Simulation summary

| Crystal | System | Method | Remark | Result |
|---|---|---|---|---|
| free-standing (-111) slab of monoclinic (P21/c) ZrO2 with 6 cation layers | 2 H2O on each face, 2 La_Zr + 1 V_O per 44 Å² cell, dopants in the subsurface cation layer | PBEsol on r2SCAN+rVV10 geometries | not checked against measurements | La dissolution energy from hexagonal-phase La2O3, with monoclinic ZrO2 as by-product 0.551 eV per La |
| vacuum-separated Hf0.5Zr0.5O2 (010) slab containing 6 cation planes and constructed from the non-centrosymmetric orthorhombic structure (space group Pca2_1) | polar axis c, alternating Hf and Zr cation planes, 2×1 surface supercell, unpassivated, 2 La_Hf + 1 V_O per 53 Å² cell, dopants in the middle layers | LDA on r2SCAN+rVV10 geometries | not checked against measurements; the doped film is only metastable | La dissolution energy from hexagonal-phase La2O3, with monoclinic HfO2 as by-product -0.101 eV per La; magnitude of the doping-induced change in the vacuum-level step 0.60 eV |